Simulation summary

compound; system; method; remark; ¹¹⁵In isotropic hyperfine coupling constant [MHz]; principal value of A(¹¹⁵In) with the smallest magnitude [MHz]; principal value of A(¹¹⁵In) with the second-largest magnitude [MHz]; largest-magnitude eigenvalue of the In-115 hyperfine matrix [MHz]
a-In–Ga–Zn–O with cation ratio In:Ga:Zn = 1:2:1; "In atom (neighbours O at 2.09, 2.15, 2.55 and 2.64 Å; nearest metal In at 3.14 Å; 2.6 Å from the defect) with the most spin in its sphere at an O vacancy holding one H (charge 0; as H on metal; the missing O was bonded to 1 In and 2 Zn; nearest metals Zn at 1.8 Å, Zn at 1.8 Å, In at 2.6 Å, Ga at 3.3 Å and Ga at 3.7 Å)"; HSE06 on r2SCAN geometries; "not checked against measurements; a learned potential made the glass; this method's Ga and In couplings were 30 to 70% too small in two measured radicals; the isotropic part lacks core polarization; this form is never the stable one in HSE06"; 8398; 8321; 8333; 8541
amorphous InGaZnO4 (a-InGaZnO4); "In atom (neighbours O at 2.15, 2.17, 2.27 and 2.37 Å; nearest metal Zn at 2.95 Å; 2.23 Å from the defect) with the most spin in its sphere at an O vacancy holding one H (charge 0; as H on metal; the missing O was bonded to 2 In, 1 Ga and 1 Zn; nearest metals Ga at 2.1 Å, In at 2.2 Å, Zn at 2.3 Å, In at 2.3 Å and Zn at 3.3 Å)"; r²SCAN; "not checked against measurements; a learned potential made the glass; the structure isn't a minimum in HSE06; it may ionize in a larger cell; this method's Ga and In couplings were 30 to 70% too small in two measured radicals; the isotropic part lacks core polarization; this form is never the stable one in HSE06"; 6574; 6499; 6501; 6722
amorphous In2O3 (a-In2O3); "In atom (neighbours O at 2.10, 2.14, 2.20, 2.21 and 2.32 Å; nearest metal In at 3.25 Å; 4.85 Å from the defect) at an O vacancy (charge +1; the missing O was bonded to 4 In; nearest metals In at 1.9 Å, In at 2.2 Å, In at 2.2 Å, In at 2.7 Å and In at 4.0 Å)"; r²SCAN; "not checked against measurements; a learned potential made the glass; it may ionize in a larger cell; this method's Ga and In couplings were 30 to 70% too small in two measured radicals; the isotropic part lacks core polarization; this form is never the stable one in HSE06"; 97.0; 94.0; 95.0; 101
amorphous oxide of In and Ga in the atomic ratio 1:1; "In atom (neighbours O at 2.04, 2.08, 2.09, 2.22 and 2.29 Å; nearest metal Ga at 3.24 Å; 5.14 Å from the defect) at an O vacancy (charge +1; the missing O was bonded to 3 Ga; nearest metals Ga at 2.0 Å, Ga at 2.0 Å, Ga at 2.4 Å, In at 3.4 Å and Ga at 3.7 Å)"; HSE06 on r2SCAN geometries; "not checked against measurements; a learned potential made the glass; it may ionize in a larger cell; this method's Ga and In couplings were 30 to 70% too small in two measured radicals; the isotropic part lacks core polarization; this form is never the stable one in HSE06"; 293; 289; 289; 302
amorphous oxide of In and Zn in the atomic ratio 5:1; "In atom (neighbours O at 2.10, 2.12, 2.22, 2.23, 2.31 and 2.46 Å; nearest metal Zn at 3.14 Å; 4.61 Å from the defect) at interstitial H (charge 0; as H on metal; nearest metals Zn at 1.9 Å, Zn at 2.8 Å, Zn at 3.0 Å, In at 3.0 Å and In at 3.1 Å)"; HSE06 on r2SCAN geometries; "a learned potential made the glass; this method's Ga and In couplings were 30 to 70% too small in two measured radicals; the isotropic part lacks core polarization; this form is never the stable one in HSE06"; 34.3; 29.9; 30.2; 42.9
a-In–Ga–Zn–O with cation ratio In:Ga:Zn = 2:3:1; "In atom (neighbours O at 2.07, 2.08, 2.18, 2.27 and 2.29 Å; nearest metal In at 3.12 Å; 4.51 Å from the defect) at an O vacancy (charge +1; the missing O was bonded to 3 In; nearest metals In at 2.0 Å, In at 2.1 Å, In at 2.5 Å, Zn at 3.4 Å and Ga at 3.5 Å)"; HSE06 on r2SCAN geometries; "not checked against measurements; a learned potential made the glass; this method's Ga and In couplings were 30 to 70% too small in two measured radicals; the isotropic part lacks core polarization; this form is never the stable one in HSE06"; 149; 147; 147; 153
amorphous In-Ga oxide (In:Ga = 1:5); "In atom (neighbours O at 2.09, 2.11, 2.17, 2.18 and 2.24 Å; nearest metal Ga at 3.10 Å; 2.15 Å from the defect) at an O vacancy (charge +1; the missing O was bonded to 1 In and 2 Ga; nearest metals Ga at 1.8 Å, Ga at 2.0 Å, In at 2.1 Å, Ga at 3.6 Å and Ga at 3.6 Å)"; LAK on r2SCAN geometries; "not checked against measurements; a learned potential made the glass; the isotropic part lacks core polarization; this form is never the stable one in HSE06"; 425; 400; 403; 473
a-In–Ga–Zn–O with cation ratio In:Ga:Zn = 3:1:1; "In atom (neighbours O at 2.08, 2.13, 2.19, 2.22, 2.27 and 2.40 Å; nearest metal Ga at 3.08 Å; 4.6 Å from the defect) at an O vacancy holding two H (charge +1; as two H on metals; the missing O was bonded to 1 In and 3 Zn; nearest metals Zn at 2.0 Å, Zn at 2.1 Å, In at 2.2 Å, Zn at 2.8 Å and Zn at 3.3 Å)"; r²SCAN; "a learned potential made the glass; the structure isn't a minimum in HSE06; this method's Ga and In couplings were 30 to 70% too small in two measured radicals; the isotropic part lacks core polarization; this form is never the stable one in HSE06"; -39.6; -37.2; -40.5; -41.2